crystal	space group	case	theory	remark	result	expt.
InGaS2	Pmn21	-	DFT-PBE	-	calculated band gap 1.30 eV	-
(11-20) Cd2STe surface	P3m1, trigonal	4.3 Å thick film	DFT-HSE06	-	calculated smallest direct gap 3.208 eV	-
KCdSb	P4/nmm, tetragonal	indium dopant on a cadmium site (InCd), 1 out of 8	DFT-PBEsol	-	substitution energy 0.17 eV	-
alpha-V2O5	-	nanosheet, 2-layer stack	PBE+D3(BJ)	-	electron affinity 6.91 eV	V2O5 (Pmmn): electron affinity 6.46 eV
(110) Si surface	-	d_slab = 11.5 Å, hydrogen termination	DFT-HSE06	-	ionization energy 5.10 eV	-
(001) MnS2 surface	Pa-3, cubic	5.4 Å thick film	DFT-PBE	doubtful: it includes the strain energy of another functional's geometry	surface energy 0.64 J/m2	-
CuPt-ordered Ga2AsSb	R3m, rhombohedral	mercury dopant on a gallium site (HgGa) (next to 3 As and 1 Sb), 1 out of 14	DFT-r2SCAN	-	lattice constant a 4.181 Å; lattice constant c 20.66 Å; mean distance from the doped site to its 4 nearest neighbours 2.682 Å; change in volume per atom 0.851 %	-
(100) GaPO4 surface	I-4, tetragonal	9.9 Å thick film	PW91	doubtful: it includes the strain energy of another functional's geometry	surface energy 0.83 J/m2	-